Computed values

the aqueous cleavage of the Ga-O bond of [Ga(OH)3-OSi(OH)3]⁻ (a cluster model of a silicate of Ga) by HF (3 further explicit waters, etchant at 1 mol/L, a path on which the metal first binds the new group) was studied in PBE0-D3(BJ)/SMD//B3LYP-D4 (remark: this method missed its lab check; in ωB97M-V/SMD it lies below a neighboring minimum, so is no barrier from that side; includes the metal's uptake of water; the metal may hold too few waters; forms with a further bridge, which can be much lower, were left out), where its ΔG(separated reactants → Ga-O cleavage TS3) at 25 °C equals 4.9 kJ mol⁻¹. Within ωB97M-V/C-PCM//B3LYP-D4, Ga-As bond breaking by HF(aq) in GaAs modeled as a GaCl2(H2O)-AsH2 cluster (plus 3 explicit H2O, etchant conc. 1 M, route beginning with attachment of the incoming group to the metal) (remark: this method missed its lab check; in ωB97M-V/SMD it lies below a neighboring minimum, so is no barrier from that side; includes the metal's uptake of water; the metal may hold too few waters) is found to have a ΔG(separated reactants → Ga-As cleavage TS3) at 25 °C of 1.2 kJ mol⁻¹. Within PBE0-D3(BJ)/SMD//B3LYP-D4, the aqueous cleavage of the Si-O bond of Si(OH)2F-OSiH3 (a cluster model of SiO2) by HF with H3PO4 (3 further explicit waters, etchant at 1 mol/L, its parts already together, associative path) (remark: this method missed its lab check; in ωB97M-V/SMD it lies below a neighboring minimum, so is no barrier from that side) is found to have a ΔG(separated reactants → Si-O cleavage TS3) at 25 °C of 32.4 kJ mol⁻¹. the H3O⁺-promoted hydrolysis of the Si–N bond of the Si3N4 model cluster Si(NH2)2F-NHSiH3 in water (extra explicit waters: 3, etchant: 1 M, mechanism: associative) was studied in r²SCAN-D4/SMD//B3LYP-D4 (remark: this method missed its lab check; in ωB97M-V/SMD it lies below a neighboring minimum, so is no barrier from that side), where its ΔG(separated reactants → TS3) at 25 °C with 2 H transfers in TS3 equals -33.1 kJ mol⁻¹. Within ωB97M-V/SMD//B3LYP-D4, Si–Si bond cleavage by water in the presence of aqueous F⁻ in the Si model cluster Si(SiH3)F2-SiH3 (extra explicit waters: 3, etchant: 1 M, mechanism: associative) (remark: this method missed its lab check; in ωB97M-V/SMD it lies below a neighboring minimum, so is no barrier from that side) is found to have a ΔG(TS3, H transfer) vs. separated reactants at 25 °C of 40.0 kJ mol⁻¹. Si-O bond breaking by H2O in the water-solvated SiF3-OSi(OH)2F cluster model of SiO2 (associative route in pure H₂O, 3 explicit waters in addition to the reactants) was studied in r²SCAN-D4/SMD//B3LYP-D4 (remark: this method missed its lab check; in ωB97M-V/SMD it lies below a neighboring minimum, so is no barrier from that side), where its ΔG(TS3, H transfer) vs. separated reactants at 25 °C equals 10.1 kJ mol⁻¹. Within ωB97M-V/SMD//B3LYP-D4, the aqueous cleavage of the Si-N bond of Si(CH3)(OH)2-NHSiH3 (a cluster model of SiCN) by F⁻ (3 further explicit waters, etchant at 1 mol/L, associative path) (remark: this method missed its lab check; in ωB97M-V/SMD it lies below a neighboring minimum, so is no barrier from that side) is found to have a TS3 free energy vs. free reactants (H transfer with Si-N bond rupture, 25 °C) of 65.6 kJ mol⁻¹. the aqueous cleavage of the Si-Si bond of Si(SiH3)F2-SiH3 (a cluster model of silicon) by NH3 (3 further explicit waters, etchant at 1 mol/L, associative path) was studied in ωB97M-V/SMD//B3LYP-D4 (remark: this method missed its lab check; in ωB97M-V/SMD it lies below a neighboring minimum, so is no barrier from that side), where its ΔG(separated reactants → TS3) at 25 °C with 2 H transfers in TS3 equals 80.8 kJ mol⁻¹. Within ωB97M-V/C-PCM//B3LYP-D4, the aqueous cleavage of the Si-N bond of Si(NHSiH3)2F-NHSiH3 (a cluster model of silicon nitride) by HF with H3O⁺ (3 further explicit waters, etchant at 1 mol/L, its parts already together, associative path) (remark: this method missed its lab check) is found to have a free energy of the Si–O bond-forming transition state TS3 relative to the isolated reactants at 25 °C of -29.0 kJ mol⁻¹, a Gibbs free energy of the fourth intermediate (adduct) relative to the separated reactants at 25 °C of -62.0 kJ mol⁻¹, a Gibbs free energy at 25 °C of adduct intermediate Int5 referenced to the infinitely separated reactants of -35.2 kJ mol⁻¹, a free energy at 25 °C of the 5th transition state, with 2 H transfers, taking the separated reactants as zero of -25.1 kJ mol⁻¹, a Gibbs free energy of intermediate 6 (adduct) relative to the separated reactants at 25 °C of -88.7 kJ mol⁻¹ and a Gibbs energy ΔG of transition state 6 (silicon–nitrogen bond cleavage) at 25 °C referenced to the reactants at infinite separation of -51.3 kJ mol⁻¹. the aqueous cleavage of the Si-O bond of Si(OH)F2-OSiH3 (a cluster model of SiO2) by water (helped by H2PO4⁻) (3 further explicit waters, etchant at 1 mol/L, associative path) was studied in r²SCAN-D4/SMD//B3LYP-D4 (remark: this method missed its lab check; in ωB97M-V/SMD it lies below a neighboring minimum, so is no barrier from that side), where its ΔG(TS3, H transfer) vs. separated reactants at 25 °C equals 21.5 kJ mol⁻¹. the aqueous cleavage of the Si-N bond of Si(OH)3-NHCH3 (a cluster model of SiCN) by OH⁻ (3 further explicit waters, etchant at 1 mol/L, associative path) was studied in DLPNO-CCSD(T)/CBS//B3LYP-D4 plus ωB97M-V/SMD solvation (remark: this method missed its lab check; in ωB97M-V/SMD it lies below a neighboring minimum, so is no barrier from that side), where its ΔG(TS3, H transfer) vs. separated reactants at 25 °C equals 1.4 kJ mol⁻¹. Si-O bond breaking by HF(aq) in SiO2 modeled as a Si(OH)3-OSiH3 cluster (1 further explicit water, etchant at 1 mol/L, associative path) was studied in LC-ωPBE-D3(BJ)/SMD//B3LYP-D4 (remark: this method missed its lab check; in ωB97M-V/SMD it lies below a neighboring minimum, so is no barrier from that side), where its ΔG(separated reactants → Si-O cleavage TS3) at 25 °C equals 38.7 kJ mol⁻¹. Within r²SCAN-D4/SMD//B3LYP-D4, the aqueous oxidation of the Ge-Si bond of Ge(OH)3-SiH3 (a cluster model of SiGe) by peracetic acid (3 further explicit waters, etchant at 1 mol/L, multistep oxidation) (remark: this method missed its lab check; in ωB97M-V/SMD it lies below a neighboring minimum, so is no barrier from that side) is found to have a ΔG(separated reactants → Ge-Si cleavage TS3) at 25 °C of 59.6 kJ mol⁻¹. Within r²SCAN-D4/SMD//B3LYP-D4, the aqueous cleavage of the Ga-P bond of Ga(OH)2(H2O)-PH2 (a cluster model of GaP) by HCl (3 further explicit waters, etchant at 1 mol/L, its parts already together, a path on which the metal first binds the new group) (remark: this method missed its lab check; in ωB97M-V/SMD it lies below a neighboring minimum, so is no barrier from that side; includes the metal's uptake of water; the metal may hold too few waters) is found to have a ΔG(separated reactants → Ga-P cleavage TS3) at 25 °C of -33.6 kJ mol⁻¹. Within LC-ωPBE-D3(BJ)/SMD//B3LYP-D4, the aqueous cleavage of the Si-N bond of Si(NHSiH3)(NH2)2-NH2 (a cluster model of silicon nitride) by OH⁻ (3 further explicit waters, etchant at 1 mol/L, associative path) (remark: this method missed its lab check; in ωB97M-V/SMD it lies below a neighboring minimum, so is no barrier from that side) is found to have a ΔG(separated reactants → Si-N cleavage TS3) at 25 °C of 25.3 kJ mol⁻¹. the aqueous cleavage of the Si-N bond of Si(NH2)3-N(SiH3)2 (a cluster model of silicon nitride) by water (helped by NH3) (3 further explicit waters, etchant at 1 mol/L, associative path) was studied in LC-ωPBE-D3(BJ)/SMD//B3LYP-D4 (remark: this method missed its lab check; in ωB97M-V/SMD it lies below a neighboring minimum, so is no barrier from that side), where its ΔG(separated reactants → TS3) at 25 °C with 2 H transfers in TS3 equals 32.5 kJ mol⁻¹. Within ωB97M-V/SMD//B3LYP-D4, the aqueous cleavage of the Si-O bond of Si(NH2)3-OSiH3 (a cluster model of silicon oxynitride) by water (helped by H3PO4) (3 further explicit waters, etchant at 1 mol/L, associative path) (remark: this method missed its lab check; in ωB97M-V/SMD it lies below a neighboring minimum, so is no barrier from that side) is found to have a ΔG(separated reactants → TS3) at 25 °C with 2 H transfers in TS3 of 3.0 kJ mol⁻¹ and a relative Gibbs energy of TS4 (hydrogen transfer, 25 °C, separated reactants taken as zero) of -45.2 kJ mol⁻¹. Within PBE0-D3(BJ)/SMD//B3LYP-D4, the wet-etch step in which aqueous F⁻ breaks the Ge-N bond of Ge(OH)3-NHGe(OH)3 (a surface cluster model of surface-oxidized germanium nitride) (extra explicit waters: 3, etchant: 1 M, mechanism: associative) (remark: this method missed its lab check; in ωB97M-V/SMD it lies below a neighboring minimum, so is no barrier from that side) is found to have a ΔG(TS3, H transfer) vs. separated reactants at 25 °C of 19.3 kJ mol⁻¹. Within r²SCAN-D4/SMD//B3LYP-D4, the aqueous cleavage of the Si-O bond of Si(OSiH3)2F-OSiH3 (a cluster model of SiO2) by HF with H3O⁺ (3 further explicit waters, etchant at 1 mol/L, its parts already together, associative path) (remark: this method missed its lab check; in ωB97M-V/SMD it lies below a neighboring minimum, so is no barrier from that side) is found to have a ΔG(separated reactants → Si-O cleavage TS3) at 25 °C of 52.1 kJ mol⁻¹. Si-C bond breaking by acid hydrolysis (H3O⁺, aqueous) in the Si(OSiH3)2(OH)-CH3 cluster model of a low-dielectric-constant organosilicate (3 additional explicit water molecules, 1 M etchant, dissociative pathway) was studied in ωB97M-V/SMD//B3LYP-D4 (remark: this method missed its lab check; no saddle was found, so a constrained structure stands in for it; in ωB97M-V/SMD it lies below a neighboring minimum, so is no barrier from that side; probably too high, as the hydronium must stay beside the bond), where its Gibbs energy of the third transition state relative to the separated reactants (Si-O forms, Si-C breaks and H transfer, 25 °C) equals 182.4 kJ/mol. SiH(GeH3)2-H + OH⁻ (aqueous Si-H cleavage, SiGe cluster model) (extra explicit waters: 3, etchant: 1 M, mechanism: associative) was studied in DLPNO-CCSD(T)/CBS//B3LYP-D4 plus ωB97M-V/SMD solvation (remark: this method missed its lab check; in ωB97M-V/SMD it lies below a neighboring minimum, so is no barrier from that side), where its ΔG(TS3, H transfer) vs. separated reactants at 25 °C equals 63.6 kJ mol⁻¹. SiGe oxide etching by HF2⁻(aq) (cluster Ge(OH)2F-OSiH3, Ge-O bond broken) (extra explicit waters: 3, etchant: 1 M, mechanism: associative) was studied in PBE0-D3(BJ)/SMD//B3LYP-D4 (remark: this method missed its lab check; in ωB97M-V/SMD it lies below a neighboring minimum, so is no barrier from that side), where its ΔG(TS3, H transfer) vs. separated reactants at 25 °C equals 1.5 kJ mol⁻¹. Si nitride Si-N scission by H3PO4 (Si(NH2)F2-NHSiH3 cluster, aqueous phase) (extra explicit waters: 3, etchant: 1 M, mechanism: associative) was studied in PBE0-D3(BJ)/SMD//B3LYP-D4 (remark: this method missed its lab check; in ωB97M-V/SMD it lies below a neighboring minimum, so is no barrier from that side), where its ΔG(TS3, H transfer) vs. separated reactants at 25 °C equals -20.4 kJ mol⁻¹ and its relative Gibbs energy of TS4 (2 H transfers, 25 °C, separated reactants taken as zero) equals -55.1 kJ mol⁻¹. Within r²SCAN-D4/SMD//B3LYP-D4, the wet-etch step in which HCl in water breaks the Ge-O bond of GeF3-OSiH3 (cluster model of the oxide formed on SiGe) (3 extra explicit H2O, [preassociated etchant] = 1 M, associative mechanism) (remark: this method missed its lab check; in ωB97M-V/SMD it lies below a neighboring minimum, so is no barrier from that side) is found to have a ΔG(TS3, H transfer) vs. separated reactants at 25 °C of -46.0 kJ mol⁻¹ and a relative Gibbs energy of TS4 (hydrogen transfer, 25 °C, separated reactants taken as zero) of -30.0 kJ mol⁻¹.